Simulation summary

Compound; Case; Method; Remark; Quadrupole coupling C_Q of ¹⁷O [MHz]; Field-gradient asymmetry η
low-density a-InGaZnO₄ (ρ = 5.53 g/cm³); "O atom (neighbours Ga at 1.85 Å (which has 4 O), In at 2.07 Å (4 O), In at 2.16 Å (5 O); 2.84 Å from the defect) at an O vacancy (charge +2; the missing O was bonded to 1 In, 1 Ga and 1 Zn; nearest metals Ga at 1.8 Å, Zn at 1.8 Å, In at 2.2 Å, Zn at 2.8 Å and Zn at 3.3 Å)"; r²SCAN; "such values missed their lab check; a learned potential made the glass; the sign means little, as η is near 1"; -6.04; 0.98